Calculated properties

ωB97M-V/SMD//B3LYP-D4 with no outer waters run on [Zr(C2H6O7P2)(H2O)6]²⁺(aq), square antiprismatic, singlet, ligand bound by 2 phosphoryl O, protonated at alcohol O and phosphoryl O ×2; ligand, in any protonation state: 1-hydroxyethane-1,1-diphosphonate finished: intrinsic atomic orbital (IAO) charge of the Zr atom = 1.83 e, intrinsic atomic orbital charge on the 1-hydroxyethane-1,1-diphosphonate ligand = -1.04 e, IAO charge per coordinated H2O (avg.) = 0.20 e, IAO partial charge of the most positively charged hydrogen atom = 0.449 e
ωB97M-V/SMD//B3LYP-D4 with no outer waters run on [Zr(H3SiO4)(OH)(H2O)6]²⁺(aq), dodecahedral, singlet, ligand bound by 1 O, protonated at O ×3; ligand, in any protonation state: silicate finished: intrinsic atomic orbital (IAO) charge of the Zr atom = 1.77 e, net charge on the H3SiO4 ligand from IAO population analysis = -0.43 e, IAO charge per coordinated H2O (avg.) = 0.18 e, IAO charge on the hydroxide ligand = -0.43 e, IAO partial charge of the most positively charged hydrogen atom = 0.442 e
ωB97M-V/SMD//B3LYP-D4 with no outer waters run on monoanion [Zr(C2H4NO2)(OH)4]⁻ in water solution, distorted octahedral, singlet, ligand bound by 1 amine N and 1 carboxyl O; ligand, in any protonation state: glycinate finished: intrinsic atomic orbital (IAO) charge of the Zr atom = 1.67 e, intrinsic atomic orbital charge on the glycinate ligand = -0.57 e, mean IAO partial charge on the OH ligands = -0.52 e, IAO partial charge of the most positively charged hydrogen atom = 0.390 e
ωB97M-V/SMD//B3LYP-D4 with no outer waters run on aqueous [Zr(NH2O)(OH)(H2O)5]²⁺, distorted dodecahedral, singlet, ligand bound by 1 O on N and 1 amine N; ligand, in any protonation state: hydroxylamine finished: intrinsic atomic orbital (IAO) charge of the Zr atom = 1.71 e, net charge on the NH2O ligand from IAO population analysis = -0.25 e, IAO charge per coordinated H2O (avg.) = 0.20 e, IAO charge on the hydroxide ligand = -0.44 e, IAO partial charge of the most positively charged hydrogen atom = 0.446 e
ωB97M-V/SMD//B3LYP-D4 with no outer waters run on aqueous [Zr(OH)3(H2O)3]⁺, distorted octahedral, singlet finished: intrinsic atomic orbital (IAO) charge of the Zr atom = 1.76 e, mean IAO partial charge on the OH ligands = -0.44 e, IAO charge per coordinated H2O (avg.) = 0.18 e, IAO partial charge of the most positively charged hydrogen atom = 0.443 e
ωB97M-V/SMD//B3LYP-D4 with no outer waters run on aqueous [ZrCl3(OH)(H2O)2], distorted octahedral, singlet finished: intrinsic atomic orbital (IAO) charge of the Zr atom = 1.39 e, ⟨q_IAO⟩ of the Cl ligands = -0.49 e, IAO charge per coordinated H2O (avg.) = 0.18 e, IAO charge on the hydroxide ligand = -0.29 e, IAO partial charge of the most positively charged hydrogen atom = 0.444 e